## gaseous GaCl2(PH3), name: dichloro(phosphine)gallium
binary-encounter-Bethe (BEB) theory on Hartree-Fock orbitals with an ωB97M-V threshold results
remark: not checked against measurements
electron-impact TICS at 70 eV: 13.8 Å²
electron-impact TICS at 100 eV: 13.2 Å²
electron-impact TICS at 200 eV: 10.2 Å²
electron-impact TICS at 500 eV: 6.01 Å²
electron-impact TICS at 1000 eV: 3.68 Å²

## polar dissociation of an isolated BFI molecule to BF⁺ and I⁻ by electron impact
PBE0-D3(BJ)//ωB97X-D3(BJ) results
remark: not checked against measurements
thermodynamic threshold (T = 0 K): 9.49 eV

## interstitial O in amorphous In-Ga-Zn oxide (In:Ga:Zn = 5:1:3), at a site where it rests at charge 0 as a peroxide ion, with O bonded to Zn at 2.03 Å, In at 2.18 Å, In at 2.65 Å, and O bonded to In at 2.10 Å, In at 2.16 Å, Fermi level at the conduction band minimum, against ½O2
HISS results
remark: a learned potential made the glass; not checked against measurements, and a related check on crystals missed; a single hole may be bound too weakly; one site in one model
charged-state formation energy (q = -1): 0.25 eV

## InGaZnO<sub>4</sub> [No. 10], O<sub>i</sub> center, Ga and Zn ordered in rows, charge +1, spin 1/2, about Cs symmetry, nucleus: In with 6 O at 2.09 to 2.27 Å, 2.99 Å from the atom with the most spin, mean of 2 alike
r²SCAN on HSE06 geometries results
remark: the state is in doubt; the isotropic part lacks core polarization
¹¹⁵In isotropic hyperfine constant: -80.0 MHz
axial component of the ¹¹⁵In hyperfine tensor, (A∥ − a<sub>iso</sub>)/2: 5.69 MHz